Simulation summary

Crystal; Symmetry; System; Functional; Remark; Result
monoclinic HfO2; -; substitutional arsenic on the oxygen site, 3-fold Hf-coordinated O site, mean distance 2.08 Å, total magnetic moment 0 μB for q = +1 and 1 μB for q = 0; hybrid DFT (HSE06); "it has rearranged away from the named sites; one charge is never the lowest (negative U); the host also self-traps holes; such barriers missed their lab check, and real ones can be far lower"; "classical barrier for hole capture at charge state 0 (configuration-coordinate diagram) 1.61 eV; Marcus barrier for hole capture in charge state 0 0.53 eV"
beta-Si3N4; P63/m; Re on Si's site, net spin 2 μB at charge -5 and 1 μB at charge -6; DFT (r2SCAN); "an unsure charge correction; such barriers missed their lab check, and real ones can be far lower"; "classical barrier to electron trapping by the defect in charge state -5, from configuration-coordinate curves 0.14 eV; Marcus barrier for electron capture in charge state -5 0.13 eV"